Calculated properties

According to RPBE ΔSCF on r2SCAN+rVV10 geometries, a surface Ru atom (bonded to 6 Al and 4 Ru, and to O of the adsorbate; level with the adsorbate-free surface's top heavy atom; one of 2 alike) beside adsorbed atomic O on bare RuAl(110) (coverage 1.00 per nm²) (remark: its lab check passed, but had no case like this) has a core-level Ru 3d5/2 binding-energy shift (relative to the substrate's own line) of 0.34 eV.